{"compound": "BeK2CsCl5", "space_group": "I4/mcm, tetragonal", "method": "r²SCAN+rVV10", "D_calc [g/cm3]": 2.71, "cohesive energy of the solid [eV/atom]": 3.63}
{"compound": "IrW2B6", "space_group": "Cmcm, orthorhombic", "method": "r2SCAN", "D_calc [g/cm3]": 12.32, "decomposition energy ΔEd (compound minus competing phases) [meV per atom]": -13, "cohesive energy of the solid [eV/atom]": 7.03, "density of states at the Fermi level [per eV per atom]": 0.17}
{"compound": "BaI2", "space_group": "Fm-3m", "experiment": "BaI2 (Pnma): density 5.1 g/cm³ (298 K), cohesive energy 3.55 eV per atom (heats of formation)", "method": "r²SCAN+rVV10", "D_calc [g/cm3]": 4.63, "decomposition energy ΔEd (compound minus competing phases) [meV per atom]": 34, "cohesive energy of the solid [eV/atom]": 3.77}
{"compound": "CrFe2O4", "space_group": "Imma, orthorhombic", "method": "r²SCAN+U", "D_calc [g/cm3]": 5.03, "decomposition energy ΔEd (compound minus competing phases) [meV per atom]": 10}
{"compound": "AlIr3Np2", "space_group": "P63/mmc, hexagonal", "method": "r2SCAN", "D_calc [g/cm3]": 16.70, "decomposition energy ΔEd (compound minus competing phases) [meV per atom]": -63, "cohesive energy of the solid [eV/atom]": 6.51, "density of states at the Fermi level [per eV per atom]": 0.68}
{"compound": "AlInLi2S4", "space_group": "Pc, monoclinic", "method": "r²SCAN+rVV10", "D_calc [g/cm3]": 2.80, "decomposition energy ΔEd (compound minus competing phases) [meV per atom]": -1, "cohesive energy of the solid [eV/atom]": 4.04}
{"compound": "BaAgC3N3", "space_group": "P21/m, monoclinic", "method": "r2SCAN", "D_calc [g/cm3]": 3.23, "cohesive energy of the solid [eV/atom]": 5.42}
{"compound": "IrSCl", "space_group": "R3m, rhombohedral", "method": "r²SCAN+rVV10", "D_calc [g/cm3]": 7.34, "decomposition energy ΔEd (compound minus competing phases) [meV per atom]": 47, "cohesive energy of the solid [eV/atom]": 4.58}
{"compound": "ThBi2Cs2Se6", "space_group": "P-31m, trigonal", "method": "r²SCAN+rVV10", "D_calc [g/cm3]": 5.75, "decomposition energy ΔEd (compound minus competing phases) [meV per atom]": 8, "cohesive energy of the solid [eV/atom]": 3.88}
{"compound": "Bi2MnSc6", "space_group": "P-62m, hexagonal", "method": "r2SCAN", "D_calc [g/cm3]": 5.76, "decomposition energy ΔEd (compound minus competing phases) [meV per atom]": -35, "cohesive energy of the solid [eV/atom]": 4.05}
{"compound": "SrSn2Sb2", "space_group": "R-3m", "method": "r2SCAN", "D_calc [g/cm3]": 5.75, "cohesive energy of the solid [eV/atom]": 3.16, "density of states at the Fermi level [per eV per atom]": 0.023}
{"compound": "Sc4CF6", "space_group": "P42/nmc, tetragonal", "method": "r2SCAN", "D_calc [g/cm3]": 3.59, "decomposition energy ΔEd (compound minus competing phases) [meV per atom]": 113, "cohesive energy of the solid [eV/atom]": 5.81}
{"compound": "double perovskite BiNaCs2F6", "method": "r²SCAN+rVV10", "D_calc [g/cm3]": 5.43, "decomposition energy ΔEd (compound minus competing phases) [meV per atom]": -37, "cohesive energy of the solid [eV/atom]": 3.97}
{"compound": "Tl4GeTe4", "space_group": "P21", "system": "no spin", "method": "r²SCAN+rVV10", "D_calc [g/cm3]": 7.49, "cohesive energy of the solid [eV/atom]": 2.86}
{"compound": "Be7SiN6", "space_group": "Pm, monoclinic", "method": "PBE", "D_calc [g/cm3]": 2.84, "decomposition energy ΔEd (compound minus competing phases) [meV per atom]": 46, "cohesive energy of the solid [eV/atom]": 5.50}
{"compound": "Hf3Zr2Ge3", "space_group": "Cmcm", "method": "r2SCAN", "D_calc [g/cm3]": 10.06, "decomposition energy ΔEd (compound minus competing phases) [meV per atom]": 7, "cohesive energy of the solid [eV/atom]": 6.06, "density of states at the Fermi level [per eV per atom]": 0.43}
{"compound": "Cs3GeF7", "space_group": "P4/mbm, tetragonal", "method": "r2SCAN", "D_calc [g/cm3]": 4.60, "decomposition energy ΔEd (compound minus competing phases) [meV per atom]": -7, "cohesive energy of the solid [eV/atom]": 4.09}
{"compound": "V2Sr3P2O6", "space_group": "C2/m, monoclinic", "method": "r²SCAN+U", "D_calc [g/cm3]": 4.02}
{"compound": "Cu2Cd3O4Cl2", "space_group": "I4/mmm", "method": "r2SCAN", "D_calc [g/cm3]": 6.52, "decomposition energy ΔEd (compound minus competing phases) [meV per atom]": 147, "cohesive energy of the solid [eV/atom]": 3.23}
{"compound": "MnNi6O7", "space_group": "R-3m, rhombohedral", "method": "r²SCAN+U", "D_calc [g/cm3]": 6.57, "decomposition energy ΔEd (compound minus competing phases) [meV per atom]": 7}
{"compound": "L10 IrV", "space_group": "P4/mmm, tetragonal", "method": "PBE", "D_calc [g/cm3]": 14.53, "decomposition energy ΔEd (compound minus competing phases) [meV per atom]": 27, "cohesive energy of the solid [eV/atom]": 6.86, "density of states at the Fermi level [per eV per atom]": 1.11}
{"compound": "Co2HfSi2", "space_group": "I4/mmm, tetragonal", "method": "r2SCAN", "D_calc [g/cm3]": 8.96, "cohesive energy of the solid [eV/atom]": 5.72, "density of states at the Fermi level [per eV per atom]": 0.40}
{"compound": "Be3OC2N4", "space_group": "I-4m2, tetragonal", "method": "r2SCAN", "D_calc [g/cm3]": 2.33, "cohesive energy of the solid [eV/atom]": 5.86}
{"compound": "Ni4Fe2CsSe2", "space_group": "P4/mmm, tetragonal", "method": "PBE", "D_calc [g/cm3]": 6.78, "decomposition energy ΔEd (compound minus competing phases) [meV per atom]": 106, "cohesive energy of the solid [eV/atom]": 4.16, "density of states at the Fermi level [per eV per atom]": 0.78}